First-principles data

r2SCAN with half a core hole gives an O atom (of a hydroxyl; neighbours Ga at 1.97 Å (which has 4 O), In at 2.14 Å (5 O), Zn at 2.47 Å (4 O); H at 0.981 Å; 0.98 Å from the defect) at interstitial H (charge +1; as a hydroxyl; nearest metals Ga at 2.4 Å, In at 2.7 Å, Zn at 2.9 Å, In at 2.9 Å and Zn at 3.2 Å) in amorphous InGaZnO4 of low density (4.75 g/cm³) (1 eV broadening, energy scale calibrated to ZnO's measured peak) (remark: such values missed their lab check; a learned potential made the glass) an onset of the O K-edge absorption (where the cross-section reaches 0.25 Mb) of 534.04 eV, a centroid of the O K-edge absorption (over 528 to 548 eV) of 539.95 eV and a peak energy of the O K-edge absorption (the only peak) of 538.4 eV.